| formula | space group | system | functional | remark | result |
|---|---|---|---|---|---|
| bare Ge(100) in the p(2×2) buckled-dimer reconstruction | - | C atom (bonded to H and 2 O) of intact adsorbed HCOOH, θ = 0.78 nm⁻² | r²SCAN ΔSCF on r²SCAN+rVV10 geometries | less sure, as electrons probably drifted into a level that the hole pulls down | C 1s binding energy (referenced to the vacuum level of the adsorbate-free surface, calibrated to one measured line) 293.28 eV |
| amorphous SiCN:H with a hydrogen content of 39 at.% (simulation cell Si36N22C28H54) | - | reaction Si-CH3 + HF → Si-F + CH4 of one molecule with one Si-CH3 bond, one bond picked for low TS energy, initial length 1.87 Å, attacked Si coordination: 2 N + 2 C, leaving C coordination: 3 H + 1 Si (110°, 111°, 113° to the bond), values at the TS | r²SCAN+rVV10 | the glass is a bond-switching model; other bonds change too | net charge on the attacked Si by Bader partitioning 2.92 e; Bader charge on the leaving C atom -0.63 e; Bader charge of the molecule-derived F -0.82 e; Bader charge on the transferred H atom 0.40 e |
| Ni(CO)2/NiAl(110) with mixed Al/Ni termination | - | - | rev-vdW-DF2 | this method missed its lab check | formation energy relative to Ni(s), CH4(g), H2O(g) and H2(g) 3.05 eV |
| Li adatom on a free-standing h-BN monolayer with a 21.8° 5-7 grain boundary with B-B bonds | - | adsorbed from above | r²SCAN+rVV10 | - | q_Bader(Li) 0.88 e; Hirshfeld magnetic moment of Li 0.15 Bohr magnetons; net spin moment 1 Bohr magnetons; nearest-neighbour Li–N distance 2.11 angstrom; nearest-neighbour Li–B distance 2.24 angstrom |
| the aqueous cleavage of the Si-O bond of SiH(OSiH3)2-OSiH3 (a cluster model of hydrogen silsesquioxane) by HF | - | 3 further explicit waters, etchant at 1 mol/L, associative path | LC-ωPBE-D3(BJ)/SMD//B3LYP-D4 | this method missed its lab check | Gibbs free energy of the reactant complex relative to the separated reactants at 25 °C 42.0 kJ mol⁻¹; ΔG‡(TS1) vs. separated reactants (Si–F formation + H transfer, 25 °C) 61.9 kJ mol⁻¹; ΔG(INT1, adduct) at 25 °C relative to separated reactants 53.2 kJ mol⁻¹; Gibbs free energy of the second intermediate (adduct) relative to the separated reactants at 25 °C 49.3 kJ mol⁻¹; G_rel of the 3rd TS (Si-O bond-breaking step, T = 25 °C, zero at isolated reactants) 51.7 kJ mol⁻¹; Gibbs energy ΔG of the post-reactive complex relative to the reactants at infinite separation (25 °C) 30.3 kJ mol⁻¹ |
| amorphous mixed oxide of indium, gallium and zinc in the atomic proportions 2:1:2 | - | In atom (neighbours O at 1.97, 2.04, 2.13 and 2.17 Å; nearest metal In at 3.16 Å; 2.5 Å from the defect) at an O vacancy (charge +1; the missing O was bonded to 1 In and 3 Zn; nearest metals Zn at 1.6 Å, Zn at 1.9 Å, In at 2.5 Å, Zn at 3.2 Å and Zn at 3.5 Å) | HSE06 on r²SCAN geometries | a learned potential made the glass; this form is never the stable one in HSE06 | s contribution to the local spin moment in the PAW sphere 0.007 electrons; α minus β p-electron population in the atom's PAW sphere 0.009 electrons; d-orbital spin population in the atom's PAW sphere 0.005 electrons |
| HfZrO4 | Cmmm | interstitial Cr | r²SCAN with HSE06 band edges | a lower state may be missing; less sure for a partly filled d or f shell; the host's gap may be too narrow | charge-state transition level (+3/+2) referenced to the VBM 3.50 eV; charge-state transition level (+3/+2) under the CBM 1.80 eV; charge-state transition level (+2/+1) referenced to the VBM 4.31 eV; charge-state transition level (+2/+1) under the CBM 0.99 eV; charge-state transition level (+1/0) referenced to the VBM 4.58 eV; charge-state transition level (+1/0) under the CBM 0.72 eV |
| LiRhAl2 | Fm-3m | - | PBEsol | not checked against measurements | Sharvin conductance per unit area through the (001) plane 0.907 ×10¹⁵ S/m²; Sharvin conductance per unit area through the (110) plane 0.890 ×10¹⁵ S/m²; Sharvin conductance per unit area through the (111) plane 0.902 ×10¹⁵ S/m²; average Sharvin conductance per unit area over all plane orientations 0.901 ×10¹⁵ S/m² |
| Si0.5Ge0.5(100)-(2×1) with one Cl per dimer atom | - | etch step (*Ge)(*GeCl)(*Si)SiCl + Cl(g) → (*Ge)(*Si)SiCl2 + *GeCl• (Cl• breaking the Si-Ge dimer bond, from the Si side), cell area 1.22 nm² | HSE06-D3(BJ)//r²SCAN+rVV10 with a ωB97M-V cluster correction | not checked against measurements; one random arrangement of the alloy; without the halogen atom's spin-orbit coupling | adsorption energy of the unreacted molecule (negative = exothermic) -0.11 eV; product energy with respect to the separated reactants -1.92 eV |
| BH adsorbed on the Ru (10-15) facet | - | - | rev-vdW-DF2 | - | shortest B–Ru bond length between adsorbate and surface 2.13 angstrom; shortest H–Ru bond length between adsorbate and surface 1.87 angstrom; adsorbate B–H bond length 1.33 angstrom |
| low-density amorphous InGaZnO4 (4.75 g/cm³) | - | O atom (bonded to 1 In, 1 Ga and 1 Zn at 1.82 to 2.03 Å), quenched, defect-free, sample ID 7 | r²SCAN with semicore states | such values missed their lab check; a learned potential made the glass | nuclear quadrupole coupling constant C_Q of ¹⁷O 6.22 MHz |
| Si_Sc substitutional defect in the Σ11(113)[1-10] STGB of AuCu3-type Al3Sc | - | solute on the most highly compressed Sc site, 1.11 nm² of boundary per solute atom | r2SCAN | not checked against measurements | E_seg relative to a substitutional site in bulk Al3Sc (negative if bound) -0.13 eV |